PBEsol run on silver aluminum oxide (AgAlO2) in Pna2_1, #33, (010) slab, 6.9 Å thick finished: surface formation energy = 1.4 J/m2
PBEsol run on zirconium hafnium oxide (ZrHfO4) in P2_1/m, #11, (010) slab, 5.2 Å thick finished: surface formation energy = 1.8 J/m2
optB88-vdW run on HfZrN2 in P-6m2, (11-20) surface, 7.9 Å film (remark: doubtful: it includes the strain energy of another functional's geometry) finished: surface formation energy = 2.8 J/m2
LDA+U run on (010)-oriented TiGeO4 surface in Cmmm, #65, 12.9 Å thick (remark: doubtful: it includes the strain energy of another functional's geometry) finished: surface formation energy = 1.4 J/m2
r2SCAN run on cobalt nickel silicide (CoNiSi2) in Pmm2, #25, (110) slab, 8.6 Å thick (remark: doubtful: it includes the strain energy of another functional's geometry) finished: surface formation energy = 1.4 J/m2
PET-MAD-S 1.6 (machine-learned potential) run on (010)-oriented In4AlAs2Sb3 surface in Cm, #8, 8.9 Å thick finished: surface formation energy = 0.5 J/m2
vdW-DF-cx run on tantalum niobium nitride (TaNbN2) in P-6m2, #187, (11-20) slab, 8.8 Å thick (remark: doubtful: it includes the strain energy of another functional's geometry) finished: surface formation energy = 3.7 J/m2
r2SCAN run on molybdenum tin silicide (MoSnSi) in P3_212, #153, (0001) slab, 4.7 Å thick finished: surface formation energy = 1.1 J/m2
PBEsol run on cobalt platinum silicide (CoPtSi4) in R-3m, #166, (11-20) slab, 5.9 Å thick (remark: doubtful: it includes the strain energy of another functional's geometry) finished: surface formation energy = 1.6 J/m2
LDA run on (11-20)-oriented GaAlNP surface in P3m1, #156, 5.2 Å thick (remark: doubtful: it includes the strain energy of another functional's geometry) finished: surface formation energy = 0.9 J/m2
PBE run on ZrTi2N3 in Immm, (010) surface, 8.8 Å film finished: surface formation energy = 1.3 J/m2
BLYP run on (11-20)-oriented GeBiTe2 surface in R-3m, #166, 6.2 Å thick (remark: doubtful: it includes the strain energy of another functional's geometry) finished: surface formation energy = 0.1 J/m2
rigid-ion Morse (force field) run on cuprite (Cu2O), (111) slab, 7.2 Å thick finished: surface formation energy = 0.7 J/m2
r2SCAN+rVV10 run on indium gallium aluminum arsenide (InGaAlAs3) in P3m1, #156, (11-20) slab, 8.2 Å thick (remark: doubtful: it includes the strain energy of another functional's geometry) finished: surface formation energy = 0.8 J/m2
PBEsol run on indium silver telluride (InAgTe2) in P-42_1m, #113, (100) slab, 11.0 Å thick (remark: doubtful: it includes the strain energy of another functional's geometry) finished: surface formation energy = 0.3 J/m2
r2SCAN run on WTiO4 in Cmmm, (010) surface, 6.9 Å film finished: surface formation energy = 1.0 J/m2
MACE-MPA-0 (machine-learned potential) run on nickel antimonide (Ni3Sb) in Pmmn, #59, (100) slab, 8.6 Å thick finished: surface formation energy = 1.3 J/m2
PBE+D3(BJ) run on (100)-oriented RbGeCl3 surface in P2_1/m, #11, 16.4 Å thick (remark: doubtful: it includes the strain energy of another functional's geometry) finished: surface formation energy = 0.2 J/m2
r2SCAN run on (11-20)-oriented In3NPSb surface in P3m1, #156, 4.0 Å thick (remark: doubtful: it includes the strain energy of another functional's geometry) finished: surface formation energy = 0.3 J/m2
r2SCAN run on copper indium aluminum oxide (Cu2InAlO4) in R-3m, #166, (11-20) slab, 7.7 Å thick (remark: doubtful: it includes the strain energy of another functional's geometry) finished: surface formation energy = 0.9 J/m2
LDA run on (110)-oriented Au surface, 13.2 Å thick (remark: doubtful: it includes the strain energy of another functional's geometry) finished: surface formation energy = 1.4 J/m2; vs experiment: Au (Fm-3m): mean surface energy 1.35 J/m²
PBE+D3 run on cadmium telluride (CdTe), (110) slab, 6.9 Å thick (remark: doubtful: it includes the strain energy of another functional's geometry) finished: surface formation energy = 0.4 J/m2
r2SCAN run on (100)-oriented MnP-type FeP surface in Pnma, #62, 10.2 Å thick (remark: not the ground state; doubtful: it includes the strain energy of another functional's geometry) finished: surface formation energy = 2.4 J/m2
r2SCAN+rVV10 run on HgTe in I-4m2, (100) surface, 11.8 Å film (remark: doubtful: it includes the strain energy of another functional's geometry) finished: surface formation energy = 0.2 J/m2
r2SCAN+D3(BJ) run on (010)-oriented SnSi2CGe2 surface in Cm, #8, 3.7 Å thick (remark: doubtful: it includes the strain energy of another functional's geometry) finished: surface formation energy = 0.8 J/m2
PBEsol run on (110)-oriented intermetallic MgZrRuIn surface in P4mm, #99, 6.9 Å thick finished: surface formation energy = 1.5 J/m2
MACE-MPA-0 (machine-learned potential) run on (110)-oriented chalcopyrite CuAlS2 surface, 7.6 Å thick finished: surface formation energy = 0.5 J/m2
MACE-MPA-0 (machine-learned potential) run on titanium molybdenum nitride (TiMoN2) in P-3m1, #164, (10-10) slab, 7.4 Å thick finished: surface formation energy = 1.5 J/m2
PBE run on LiAuSn in P63/mmc, (11-20) surface, 9.5 Å film finished: surface formation energy = 0.6 J/m2
PET-MAD-S 1.6 (machine-learned potential) run on (11-20)-oriented InGaNAs surface in P3m1, #156, 7.4 Å thick finished: surface formation energy = -0.1 J/m2
PBE run on (001)-oriented Ni surface, 10.6 Å thick finished: surface formation energy = 2.2 J/m2; vs experiment: Ni (Fm-3m): mean surface energy 1.82 J/m²
PBEsol run on PtTe in R-3m, (11-20) surface, 7.9 Å film finished: surface formation energy = 1.0 J/m2